Computed values

We ran r²SCAN+rVV10 on the (100) Ca8N5 surface in No. 216 and found that its workfunction is 2.7 eV.
When the (211) SrPdAl6 surface in No. 123 is calculated with r²SCAN, the workfunction is 3.5 eV.